Computed values

Formula; Symmetry; System; Functional; Remark; Result
wurtzite AlN; P63mc; Ca on Al's site next to Zr on Al's site, charge -1, spin 1/2, about Cs symmetry, nucleus: Al with 4 N at 1.84 to 1.90 Å, 3.21 Å from the atom with the most spin, mean of 2 alike; DD-PBE0 on HSE06 geometries; the sign means little, as η is near 1; ²⁷Al quadrupolar coupling constant 2.26 MHz
defective monoclinic Hf0.75Zr0.25O2 (P21/c) containing non-charge-compensated O vacancies, 6.25% of O sites; -; zero stress, one Hf24Zr8O60 special quasirandom structure (SQS); HSE06 on r2SCAN+rVV10 geometries; not checked against measurements; energy relative to the polar o-phase (Pca2_1) -50.4 meV per formula unit
hexagonal La2O3; -; F–vacancy complex (FO–VO), charge -1, spin 1, on the O site with 6 La at a mean 2.73 Å and the O site with 4 La at a mean 2.39 Å, about Cs symmetry, nucleus: La with 6 O at 2.31 to 2.75 Å and 1 F at 2.93 Å, 3.71 Å from the atom with the most spin; HSE; "hardly checked against measurements for such a metal; the orbital term is left out, and may be large; the isotropic part lacks core polarization"; "eigenvalue of the ¹³⁹La hyperfine interaction tensor with the smallest absolute value 84.8 MHz; lanthanum-139 principal hyperfine constant A2 (second largest in magnitude) 85.7 MHz; largest-magnitude principal value of the ¹³⁹La hyperfine tensor 116 MHz"
gaseous CoF(iPr-amd); -; name: (N,N'-diisopropylacetamidinato)fluorocobalt; binary-encounter-Bethe (BEB) theory on Hartree-Fock orbitals with an ωB97M-V threshold; "not checked against measurements; its ionization threshold is unsure"; "ionization rate constant Kiz for Maxwellian electrons at Te = 2 eV 4.5e-16 m³/s; ionization rate constant Kiz for Maxwellian electrons at Te = 3 eV 3.7e-15 m³/s; ionization rate constant Kiz for Maxwellian electrons at Te = 5 eV 2.6e-14 m³/s; ionization rate constant Kiz for Maxwellian electrons at Te = 10 eV 1.5e-13 m³/s"
TiN/Al0.67Sc0.33N/TiN stack in short circuit ((0001)-oriented wurtzite film, Ti-terminated (111) electrodes); -; 8 cation planes thick, ordered alloy with zigzag chains of the rarer cation, rock-salt TiN strained to fit the film, single domain, with 1/3 F added for each outermost cation at its top interface, polarized toward the top interface, at the interface that the polarization points away from; r2SCAN+rVV10; "not checked against measurements; the electrode is strained by up to 5.6%"; "density of atomic contacts across the interface between film-side Sc and electrode-side Ti 14.5 per nm²; length of the shortest contact between scandium in the film and titanium in the electrode 2.69 Å; mean contact distance d(Sc_film–Ti_electrode) 3.17 Å"
monoclinic ZrO2; P21/c; Sc on Zr's site, charge +1, spin 1, about C1 symmetry, nucleus: O with 2 Zr at 2.04 to 2.08 Å and 1 Sc at 2.17 Å, 2.57 Å from the atom with the most spin; r2SCAN on HSE06 geometries; a lower, rearranged state exists; "¹⁷O CQ -2.20 MHz; ∫(ρ↑ − ρ↓) dV over the atom's Voronoi cell 0.119 electrons"
monolayer HfSSe on monolayer HfS2, Se-Hf-S from the bottom, in the stacking halfway between AbC AbC and AbC BcA; -; stacking order: bottom → top, anions: uppercase, in-plane lattices: strained to match; optB86b-vdW; "not checked against measurements; sensitive to the choice of valence shells"; "bilayer energy minus that of the AbC AbC stacking sequence 26.52 meV per unit cell; interlayer distance between facing atomic planes 3.162 Å"
InP; -; O–Si complex (OP–SiIn), charge +1, spin 1/2, about Cs symmetry, nucleus: Si with 1 O at 1.62 Å and 3 P at 2.30 to 2.37 Å, part of the defect, 4.22 Å from the atom with the most spin; DD-PBE0 on HSE06 geometries; "this charge is never the stable one; the isotropic part lacks core polarization"; "²⁹Si isotropic hyperfine coupling constant -16.2 MHz; A_dip(²⁹Si) (A∥ = A_iso + 2A_dip) -2.18 MHz"
normal near-interfacial Si-Si bond (Cl added) in SiO2-on-Si(001) model 3; -; at a depth of 1.6 Å in the Si from interface 1; r²SCAN; "one site in one model; one charge is only metastable; the passivant doesn't stay bonded at the defect; the defect moves or rebonds away from this site; its depth differs with its charge; the same calculation in HSE06 missed its lab check"; Fermi energy relative to the Si VBM at which charge states +1 and 0 are equally stable -0.05 eV
W(110) with a terrace Br coverage of 3.5 nm⁻²; -; etch step *WBr4 + *Br → WBr5(g) (the W is an adatom, and takes Br from the terrace), 1.13 nm^2 surface supercell; r2SCAN+rVV10; "not checked against measurements; a structure isn't fully relaxed"; reaction energy, final state the adsorbed product in its most stable form found 0.71 eV
Al; Fm-3m, #225; pair of off-center substitutional F atoms on Al sites, 108-atom host supercell; RPBE on rescaled r2SCAN geometries; "not checked against measurements; may include binding to the vacancy beside F; the two sharing one site, which wasn't tried, may be lower; the interaction reaches far, so further shells and periodic images may matter; only an order of magnitude, with no vibrational entropy"; "log10 of the equilibrium association constant K = [XY]/([X][Y]) in dilute solution at 100 °C (pair and free-solute concentrations per host atom) 12.2; log10 of the equilibrium association constant K = [XY]/([X][Y]) in dilute solution at 400 °C (pair and free-solute concentrations per host atom) 6.3"
clean InAs(110); -; "C atom (in C2H5; bonded to 2 H and C, and to In of the surface) of the adsorbed product of the step ZnEt2 → ZnEt* + Et*, 0.64 nm⁻² coverage"; r2SCAN+rVV10; the product may have lower forms; "internuclear distance of the carbon-hydrogen bond 1.09 Å; interatomic distance between bonded C atoms 1.52 Å; length of the C-In bond to the substrate 2.19 Å; height above the topmost non-hydrogen atom of the adsorbate-free surface 1.7 Å"
bilayer of GaSe-type GaInS2 (S-Ga-In-S from the bottom) on GaSe sliding from AbbA BaaB to AbbA CbbC stacking; -; stacking order: bottom → top, anions: uppercase, in-plane lattices: strained to match; LDA; "not checked against measurements; the LDA lacks long-range dispersion"; interlayer binding energy (in AbbA CbbC stacking) 8.93 meV/Å²
amorphous phase of In-Ga-Zn-O with 2:3:1 cation stoichiometry; -; O atom (bonded to 1 In and 2 Ga at 1.82 to 2.27 Å), undefected host, quenched structure no. 6; HSE06 on r2SCAN geometries; "such values missed their lab check; a learned potential made the glass"; ¹⁷O NMR quadrupolar coupling parameter C_Q -4.34 MHz
amorphous phase of In-Ga-Zn-O with 1:4:1 cation stoichiometry; -; "Zn atom (bonded to 4 O; 3.76 Å from the defect) at an O vacancy holding one H (charge -1; as H on metal; the missing O was bonded to 1 In, 1 Ga and 1 Zn; nearest metals Ga at 1.5 Å, In at 1.8 Å, Zn at 2.3 Å, In at 3.4 Å and Ga at 3.6 Å)"; HSE06 on r2SCAN geometries; "such values missed their lab check; a learned potential made the glass; metals trap two of the electrons, and in HSE06 such forms are almost never as stable as charge +1; the sign means little, as η is near 1"; ⁶⁷Zn quadrupolar coupling constant C_Q 21.8 MHz
monoclinic HfO2; -; C–Ca complex (CO–CaHf), charge 0, spin 1, on the O site with 3 Hf at a mean 2.08 Å, about C1 symmetry, nucleus: Hf with 6 O at 2.02 to 2.28 Å and 1 C at 2.51 Å, 2.51 Å from the atom with the most spin; HSE; the isotropic part lacks core polarization; "isotropic hyperfine coupling constant of ¹⁷⁷Hf 45.5 MHz; ¹⁷⁷Hf anisotropic hyperfine parameter b (A∥ = a + 2b) 4.58 MHz"